compound, space group, system, functional, result, experimental value
AuAl, Pnma, "Zn substituting for Al, 12.5% Zn", r2SCAN, "a 6.123 Å; b 3.546 Å; unit cell dimension c 6.326 Å; doped-site bond distance d_avg, averaged over the 8 nearest neighbours 2.731 Å; relative change in mean atomic volume -0.453 %", -
Ag2ZnSnSTe3, "Cm, No. 8", "As substituting for Te (AsTe) (site 2 of 2), 1/12 substitution", r2SCAN, "a 8.334 Å; b 8.662 Å; unit cell dimension c 7.657 Å; doped-site bond distance d_avg, averaged over the 4 nearest neighbours 2.530 Å; relative change in mean atomic volume -1.793 %", -
K2Sb2SeTe3, "P1, No. 1", -, PBEsol, a 6.531 Å; b 6.848 Å; unit cell dimension c 7.570 Å, -
ordered Sn0.125Ge0.75Si0.125, "R3, No. 146", -, r2SCAN, a 10.06 Å; unit cell dimension c 5.917 Å, -
magnesium dicarbide, "P42/mnm, No. 136", "Te substituting for Mg (TeMg), with 12.5% tellurium", r2SCAN, "a 4.018 Å; unit cell dimension c 4.937 Å; doped-site bond distance d_avg, averaged over the 2 nearest neighbours 2.296 Å; relative change in mean atomic volume 4.706 %", -
Nb3WC4, "R-3m, No. 166", "Mo substituting for W (MoW), 1/4 substitution", r2SCAN, "a 3.148 Å; unit cell dimension c 30.79 Å; doped-site bond distance d_avg, averaged over the 6 nearest neighbours 2.208 Å; relative change in mean atomic volume 0.003 %", -
zinc-blende beryllium monosulfide, -, -, r2SCAN, a 4.873 Å, "a = 4.86 Å (sphalerite, powder)"
TaMnPt2, "P4/mmm, No. 123", "Nb substituting for Ta (NbTa), 1/8 substitution", r2SCAN, "a 3.898 Å; unit cell dimension c 3.969 Å; doped-site bond distance d_avg, averaged over the 12 nearest neighbours 2.778 Å; relative change in mean atomic volume 0.168 %", -
PtPd3Au2, "P4/mmm, No. 123", -, r2SCAN, a 2.813 Å; unit cell dimension c 11.98 Å, -
Ba8Bi5Te, I-4, "Sb substituting for Bi (site 2 of 2), 1 in 10", r2SCAN, "a 10.64 Å; unit cell dimension c 10.64 Å; doped-site bond distance d_avg, averaged over the 8 nearest neighbours 3.655 Å; relative change in mean atomic volume -0.360 %", -
Mo3Al8, "C2/m, No. 12", -, r2SCAN, a 9.173 Å; b 3.633 Å; unit cell dimension c 10.03 Å, -
BaAu3Ge, "C2/m, No. 12", "Ag substituting for Au (AgAu) (4-fold site), 1/18 substitution", r2SCAN, "a 9.266 Å; b 9.207 Å; unit cell dimension c 5.519 Å; doped-site bond distance d_avg, averaged over the 4 nearest neighbours 2.781 Å; relative change in mean atomic volume 0.147 %", -